DFT results

Na2PbBi in Fm-3m
functional: r2SCAN+rVV10
ΔHf: -0.28 eV per atom

TaIrSn intermetallic in F-43m
functional: r2SCAN+rVV10
ΔHf: -0.61 eV per atom

TaIr in I41/amd
functional: r2SCAN meta-GGA
ΔHf: -0.57 eV per atom

thallium lanthanum selenide TlLaSe₂ in R-3m
functional: r2SCAN+rVV10
ΔHf: -1.65 eV per atom

ordered Ba₀.₇₅Ca₀.₂₅F₂ in Pm-3m
functional: r2SCAN meta-GGA
ΔHf: -4.16 eV per atom

chalcopyrite TlCuTe₂
functional: r2SCAN+rVV10
ΔHf: -0.14 eV per atom
expt.: TlCuTe2 (phase not stated): formation enthalpy = -72.6 kJ/mol (298 K, EMF)

KMoAsO₆ in P312
functional: r2SCAN meta-GGA
ΔHf: -1.78 eV per atom

bismuth trifluoride in P6₃cm
functional: rev-vdW-DF2
ΔHf: -2.52 eV per atom
expt.: BiF3 (phase not stated): formation enthalpy = -909.2 kJ/mol (298.15 K)